Calculated properties

compound	symmetry	theory	position of the main maximum of −Im(1/ε) in TD-DFT [eV]
hexagonal niobium diboride	-	time-dependent r2SCAN	24.3
CoSCl8	I212121	time-dependent LDA	22.9